Simulation summary

According to GGA-PBEsol, Cr1 Re1 (Pm-3m) (16 GPa) has a volume of 12.4 Å³/atom.
According to PBE+U, F7 Ni3 Tl1 (Imma) has a volume of 13.2 Å³/atom.